Simulation summary

| Formula | Symmetry | Theory | Result |
|---|---|---|---|
| CdBi2Se4 | No. 227 | r2SCAN+rVV10 | calculated energy band gap 0.7 eV |
| NaV2F6 | P42nm | r2SCAN+U | maximum on-site magnetic moment 2.11 μ_B; μ_0M_s 0.52 T; E(lowest non-FM order) − E(FM) 11.1 meV per magnetic atom |